Calculated properties

Calculations on valence-band holes in PrCsS2 in R-3m with HSE06 yield a Seebeck coefficient at 300 K and a carrier concentration of 1e+18 cm⁻³ of 584 μV/K, a Seebeck coefficient at 300 K and a carrier concentration of 1e+19 cm⁻³ of 388 μV/K, a Seebeck coefficient at 300 K and a carrier concentration of 1e+20 cm⁻³ of 204 μV/K and a Seebeck coefficient at 300 K and a carrier concentration of 1e+21 cm⁻³ of 97 μV/K. With r2SCAN, we obtain for Ho2BaO4 in Pnma (at T = 300 K) a median heat-carrier MFP of 40 nm, a median speed of heat-carrying phonons of 2.5 km/s and a median phonon lifetime (heat-carrying modes) of 14 ps. With r2SCAN, we obtain for BiYO2S in P3m1 (remark: signs depend on the cell's orientation) a linear electrooptic coefficient r13 (electronic only) of -1.65 pm/V, a linear electrooptic coefficient r51 (electronic only) of -1.63 pm/V, a linear electrooptic coefficient r22 (electronic only) of -1.59 pm/V and a linear electrooptic coefficient r33 (electronic only) of 0.17 pm/V. With HSE06 + SOC, we obtain for electrons in Ca2Hf7O16 in R-3 a peak τ-scaled power factor σS²/τ at 300 K of 11 ×10¹⁰ W/(m K² s), a peak τ-scaled power factor σS²/τ at 600 K of 8.8 ×10¹⁰ W/(m K² s) and a peak τ-scaled power factor σS²/τ at 900 K of 7.9 ×10¹⁰ W/(m K² s). Calculations on Mo2ScO7F in P2/c (at T = 300 K) with r2SCAN yield a median heat-carrier MFP of 13 nm, a median speed of heat-carrying phonons of 2.9 km/s and a median phonon lifetime (heat-carrying modes) of 4.8 ps. Calculations on SmKS2 in R-3m (at T = 300 K) with r²SCAN+rVV10 yield a phonon frequency at 50% of cumulative κ_lat (grain size 100 nm) of 76 cm-1 and a phonon frequency at 90% of cumulative κ_lat (grain size 100 nm) of 140 cm-1. Calculations on BaAs2O6 in P6_3/mcm (at T = 600 K) with r2SCAN yield a median group velocity of heat-carrying phonons along the direction of highest thermal conductivity of 2.5 km/s and a median relaxation time τ of the heat carriers in the direction of maximum thermal conductivity of 4.8 ps. Calculations on W2BaTeO9 in P2_1 with r2SCAN yield an elastic stiffness constant C46 of -2.9 GPa. With HSE06 + SOC, we obtain for valence-band holes in alpha-platinic oxide in P-3m1 a Seebeck coefficient at 900 K and a carrier concentration of 1e+18 cm⁻³ of 846 μV/K, a Seebeck coefficient at 900 K and a carrier concentration of 1e+19 cm⁻³ of 647 μV/K, a Seebeck coefficient at 900 K and a carrier concentration of 1e+20 cm⁻³ of 449 μV/K and a Seebeck coefficient at 900 K and a carrier concentration of 1e+21 cm⁻³ of 251 μV/K. Calculations on In2MnZnO6 in R3 with r²SCAN+U and HSE06 yield an elastic stiffness constant C11 of 304 GPa, an elastic stiffness constant C12 of 153 GPa, an elastic stiffness constant C13 of 98.6 GPa, an elastic stiffness constant C33 of 209 GPa, an elastic stiffness constant C44 of 58.1 GPa and an elastic stiffness constant C14 of 18.4 GPa. With r²SCAN + SOC, we obtain for Al2CTe in I-42d (remark: The undoped crystal's own electrons and holes change the coefficient by 10 μV/K or more up to 10¹⁸ per cm³ at 900 K, and the second set's often at heavier doping and lower temperature too. Those values hang on the gap, and on giving electrons and holes the same relaxation time. r2SCAN usually makes a gap too narrow. HSE06 gives these bands a gap of 1.26 eV) an undoped thermopower at 600 K with ∇T along a of -508 μV/K, an undoped thermopower at 900 K with ∇T along a of -336 μV/K, an intrinsic Seebeck coefficient along the c axis at 600 K of -133 μV/K and an intrinsic Seebeck coefficient along the c axis at 900 K of -70 μV/K. With r²SCAN+rVV10, we obtain for In2Te5 (diindium pentatelluride) in I4/m (at T = 600 K) a cubic anharmonic force as a percentage of the harmonic force at classical thermal displacements of 28, a four-phonon scattering as a percentage of all scattering of heat-carrying phonons of 19 and a 100 × κ_C/(κ_P + κ_C) of 6. With r²SCAN+rVV10, we obtain for BeCdTe2 in Pna2_1 a volume of 28 Å^3/atom. With r2SCAN, we obtain for Sr3InB3O9 in R-3 a volume of 12 Å^3/atom. Calculations on Al2CaSiO6 in Cc with r2SCAN yield a maximum longitudinal piezoelectric modulus e of 0.39 C m⁻², a longitudinal d_max of 1.7 pC/N, a maximum shear piezoelectric charge constant of 3.6 pC/N, an unsigned hydrostatic piezo coefficient d_h of 2.4 pC/N, a maximum longitudinal piezoelectric voltage coefficient of 20.7 mV m/N and a maximum thickness-mode electromechanical coupling coefficient k_t² of 0.8 %. With r2SCAN, we obtain for WTiCaBa3O9 in P6_3mc a NLO coefficient d_powder of 0.83 pm/V, a maximum SHG coefficient d for parallel pump and harmonic polarizations of 1.53 pm/V and a Miller's rule coefficient Δ of 0.029 pm/V. Calculations on Hf(H2PO4)(PO4)·2H2O in P21 with r²SCAN and r²SCAN+rVV10 (remark: signs depend on the cell's orientation) yield an electro-optical coefficient r63 of 0.21 pm/V and an electro-optical coefficient r41 of 0.00 pm/V. With r2SCAN, we obtain for TiLaSbO6 in P312 a main Raman peak position of 680 cm-1, an area percentage of the strongest Raman peak of 40, a Raman scattering efficiency of the most intense mode of 300 ×10⁻⁹ per cm per sr, a Raman scattering efficiency dS/dΩ summed over all modes of 760 ×10⁻⁹ per cm per sr and a directionally averaged high-frequency permittivity of 4.24. With r2SCAN, we obtain for C40 niobium disilicide a thermal pressure coefficient along the a axis at 300 K of 3.8 MPa/K, a thermal pressure coefficient along the b axis at 300 K of 3.8 MPa/K and a thermal pressure slope ∂P_th/∂T along c at 300 K of 4.5 MPa/K. Calculations on AlSbO4 (aluminium antimonate) in Cmmm (at T = 300 K) with r2SCAN yield a cubic anharmonic force as a percentage of the harmonic force at classical thermal displacements of 11, a four-phonon scattering as a percentage of all scattering of heat-carrying phonons of 3 and a 100 × κ_C/(κ_P + κ_C) of 1. With r2SCAN, we obtain for GdGaO3 in Pnma a heat capacity per unit mass at 300 K of 0.366 J g⁻¹ K⁻¹. With r²SCAN + SOC, we obtain for valence-band holes in Te2Se in R3m (remark: The undoped crystal's own electrons and holes change the coefficient by 10 μV/K or more up to 10¹⁹ per cm³ at 600 K and up to 10²⁰ at 900 K, and the second set's often at heavier doping and lower temperature too. Those values, of which some even have their sign reversed, hang on the gap, and on giving electrons and holes the same relaxation time. r2SCAN usually makes a gap too narrow. HSE06 gives these bands a gap of 0.41 eV) a Seebeck coefficient at 900 K and a carrier concentration of 1e+18 cm⁻³ of -10 μV/K, a Seebeck coefficient at 900 K and a carrier concentration of 1e+19 cm⁻³ of 88 μV/K, a Seebeck coefficient at 900 K and a carrier concentration of 1e+20 cm⁻³ of 339 μV/K and a Seebeck coefficient at 900 K and a carrier concentration of 1e+21 cm⁻³ of 184 μV/K. With r²SCAN + SOC, we obtain for electrons in BaBAsO5 in P3121 a peak τ-scaled power factor σS²/τ at 300 K of 3.0 ×10¹⁰ W/(m K² s), a peak τ-scaled power factor σS²/τ at 600 K of 8.1 ×10¹⁰ W/(m K² s) and a peak τ-scaled power factor σS²/τ at 900 K of 14 ×10¹⁰ W/(m K² s). Calculations on Ga2Cr5Ti in P-4m2 with r2SCAN yield an average self-force constant of Ti of 136 N/m, an average self-force constant of Cr of 119 N/m and an average self-force constant of Ga of 139 N/m.